First-principles data

## Ba16TiSn7S32 in P1
r²SCAN results
electronic permittivity by r2SCAN: 4.96

## Sc2O in R-3m, (0001) surface
r2SCAN+rVV10 results
surface energy: 1.10 J/m2

## Gd2Ni2In in Cmmm, (001) surface, slab: large
RPBE results
adsorption energy of O by RPBE: -2.79 eV

## ZnTi6N4 in R-3m
r²SCAN results
shear modulus: 115 GPa
Young's modulus: 287 GPa

## Cs3Sr2F7 in I4/mmm
HSE06 results
calculated least direct gap: 7.91 eV

## Ba2AgAl7 in P4mm, elements: metals
r²SCAN results
energy of the cheapest swap of two unlike atoms: -0.07 eV

## Cu2ZnSnS4 in I-4
the study of doping limits (r2SCAN, against HSE06's band edges) results
n-type doping limit below the conduction-band bottom: 0.47 eV
p-type doping limit above the valence-band top: 0.21 eV

## Cs4TlBi3 in P2_1/c
r2SCAN+rVV10 results
density: 6.19 g/cm³
energy above competing phases: 40 meV/atom
cohesive energy: 2.10 eV/atom
states at Fermi level: 0.11 per eV per atom

## Ag2HgGeS4 in Pc, (032) surface
r2SCAN+rVV10 results
remark: perhaps lowered by a distortion
surface energy: 0.40 J/m2

## Ag3AuGa in Pnma
r²SCAN results
mean energy of a set of vacancies: 0.49 eV

## BaCa3Pb2O8 in Pm, (110) surface
r²SCAN results
surface energy: 0.86 J/m2

## PuCoSi2 in P21/m
r²SCAN results
magnetic moment: 0.00 μB/atom